According to r²SCAN+rVV10, the V(In)× defect in Ge₂In₃Mg₃Ni (space group P31m, #157) (27-atom host supercell, chemical potentials taken from the elemental phases) (remark: doubtful: it includes the strain energy of another functional's geometry) has a defect formation enthalpy ΔH_f of 1.2 eV.
According to DFT-PBEsol, the (010) surface of Sc3As2S (space group Immm) (8.0 Å film) has a theoretical E_gap of 0.0 eV.
At the DFT-r2SCAN level, the Ti(V) defect in CaO₂V (space group C2/m, #12) (1-in-8 replacement) (remark: doubtful) shows a total magnetic moment per cell of 1 Bohr magnetons.
At the r²SCAN+D4+SOC level, Na substituting for Sr in Sr2AgAuO4 (space group C2/m) (1 in 6) shows a substitution energy of 4.1 eV.
According to DFT-HSE06, the (001) facet of Ba₂CaS₃ (space group Immm, #71) (13.0 Å thick) has a γ_surf of 0.6 J/m2.
At the DFT-PBEsol level, the V(Sn)× defect in As₂CdSn (space group P4̄m2, #115) (32-site supercell) shows a theoretical energy gap between occupied and unoccupied states of 0.000 eV.
At the rMS-RPBEl level, BC₅Si₄Ti₁₀ (space group P2/m, #10) (remark: doubtful: it includes the strain energy of another functional's geometry) shows a mixing energy relative to Ti₅C₃Si₂ and Ti₅B₃Si₂ in the R3̄m structure of -5.283 meV/atom.
At the DFT-r2SCAN level, the (110) facet of NbTiV (space group P4/nmm, #129) (6.7 Å thick) shows a γ_surf of 2.2 J/m2.
At the PET-OMat-S (machine-learned potential) level, the Al(In) defect (next to 4 S) in ordered In₃Se₁.₅S₂.₅ (space group R3m, #160) (1-in-12 replacement) shows a substitution energy of -0.7 eV.
At the DFT-r2SCAN level, the V(Mo)× defect (site 3 of 3) in Mo₃N₇TaW₃ (space group Cm, #8) (42-atom host supercell, chemical potentials taken from the elemental phases) shows a defect formation enthalpy ΔH_f of -1.6 eV.
At the DFT-HSE06 level, ordered Cs₂Ba₀.₅Ca₀.₅Cl₂I₀.₅Br₁.₅ (space group Amm2, #38) shows a theoretical E_gap of 5.2 eV.
At the MACE-MPA-0 (machine-learned potential) level, Au substituting for Pd (site 3 of 4) in CaMg2Pd9 (space group P4/mmm) (1 in 18) shows a substitution energy of -0.4 eV.
At the DFT-PBEsol level, the V(La)× defect in Al₂BaGe₂La (space group P3̄m1, #164) (54-atom host supercell, chemical potentials taken from the elemental phases) (remark: doubtful) shows a defect formation enthalpy ΔH_f of 3.5 eV.
According to DFT-HSE06, the (100) surface of SrMg2Ag4 (space group I4/mmm) (10.7 Å film) has a vacuum work function of 3.8 eV.
According to DFT-r2SCAN, NiPt₄ (space group I4/m, #87) has a lattice parameter a of 6.120 angstrom, a lattice parameter c of 3.884 angstrom, a crystal density of 19.16 g/cm3, a mean nearest-neighbour (NN) spacing of 2.708 angstrom and a minimum atomic pair distance r_min of 2.704 angstrom.
According to DFT-r2SCAN, Al₅Co₄Ir (space group Cmmm, #65) has a mean atomic volume of 12 Å³ per atom.
According to BEEF-vdW, AlAu₃Ga₂Ti₃Zn₃ (space group P1̄, #2) has a theoretical E_gap of 0.0 eV.
At the DFT (LDA) level, the S(Se)× defect in BiKSSe (space group R3m, #160) (28-atom host supercell, chemical potentials taken from the elemental phases) (remark: doubtful: it includes the strain energy of another functional's geometry) shows a defect formation enthalpy ΔH_f of -0.1 eV.
At the DFT-r2SCAN level, Ga₂Pt₃ZnZr₃ (space group Amm2, #38) shows a density of states within about 0.4 eV of the Fermi energy of 0.425 states/eV per atom.
According to TM, AlB4N4P (space group Cm) (remark: doubtful: it includes the strain energy of another functional's geometry) has a formation energy from the elements of -0.8 eV per atom.
According to SOGGA, Na substituting for Co in TaCo2 (space group Fd-3m) (1 in 16) has a density of states within about 0.4 eV of the Fermi energy of 1.347 states/eV per atom, a total magnetic moment per cell of 0.005 Bohr magnetons and a maximum spin magnetic moment on a single atom of 0.001 Bohr magnetons.
At the DFT-r2SCAN level, the Sn(As) defect (site 1 of 4) in ordered In₀.₂₅Ga₀.₇₅P₀.₅As₀.₅ (space group R3m, #160) (1-in-12 replacement) shows a lattice parameter a of 4.007 angstrom, a lattice parameter c of 79.56 angstrom, an average distance from the impurity site to the 4 nearest atoms of 2.608 angstrom and a change in cell volume per atom of 0.974 %.
At the MACE-MPA-0 (machine-learned potential) level, ordered Zn₀.₇₅Hg₀.₂₅S₀.₂₅Se₀.₇₅ (space group Pm, #6) shows a mean atomic volume of 24 Å³ per atom.
According to DFT-HSE06, Y4N2S2Se (space group C2/m) has a theoretical E_gap of 2.3 eV.
At the PBEsol+D3 level, the (001) facet of ordered Cs₀.₅Li₀.₅Cl (space group P4/nmm, #129) (9.4 Å thick) (remark: doubtful: it includes the strain energy of another functional's geometry) shows a γ_surf of 0.2 J/m2.
According to MACE-MPA-0 (machine-learned potential), the Re(Nb) defect in NbS (space group P3m1, #156) (1-in-18 replacement) (remark: doubtful) has a substitution energy of 2.5 eV.
At the r²SCAN+D3(BJ)-ATM level, the (010) surface of Ca3Mg2In3 (space group Immm) (12.3 Å film) shows a density of states within about 0.2 eV of the Fermi energy of 0.576 states/eV per atom.
According to DFT (LDA), a (100) film of GaMnPd₂ (t_film ≈ 8 Å, surface ∥ parent {110}_tet, In replacing the outermost Ga) has a density of states within about 0.2 eV of the Fermi energy of 0.612 states/eV per atom and a maximum spin magnetic moment on a single atom of 3.905 Bohr magnetons.
According to r²SCAN+SOC, LaAl (space group Cmcm) has a density of states within about 0.4 eV of the Fermi energy of 0.600 states/eV per atom.
At the DFT-PBEsol level, Fr₂Se₃ (space group Cmc2₁, #36) (remark: without LO-TO splitting) shows a highest phonon wavenumber at q = 0 (without LO–TO splitting) of 242 cm^-1.
According to DFT-PBEsol, ordered W₀.₅Mo₀.₅Pt₂ (space group P4/mmm, #123) (remark: without LO-TO splitting) has a highest phonon wavenumber at q = 0 (without LO–TO splitting) of 241 cm^-1.
At the DFT-PBEsol level, Fe6Co3Pt4Ni3 (space group Cmmm) shows a density of states within about 0.4 eV of the Fermi energy of 0.933 states/eV per atom, an electron spin polarization in an energy window around E_F of -33.76 % and a maximum spin magnetic moment on a single atom of 2.812 Bohr magnetons.